Simulation summary

CoAl2VO6 in R3, (20-25) surface plane / r2SCAN meta-GGA (remark: may be polar) / surface energy: 1.42 J/m2
Ba4OSe3 in Pmmn / HSE06 hybrid DFT / energy of formation: -2.33 eV/atom